DFT results

amorphous InGaZnO4 generated with a cooling rate of 3 K/ps, H atom (of a hydroxyl; nearest O at 0.989 and 1.73 Å; its O has Ga at 1.87 Å (which has 4 O), Zn at 2.00 Å (4 O)) at interstitial H (charge +1; as a hydroxyl; nearest metals Ga at 2.3 Å, Zn at 2.4 Å, Zn at 2.5 Å, Ga at 2.6 Å and Zn at 3.2 Å) by LAK on r2SCAN geometries (remark: such values missed their lab check, which had only other elements; a learned potential made the glass) -> quadrupole coupling C_Q of ²H 0.218 MHz, field-gradient asymmetry η 0.09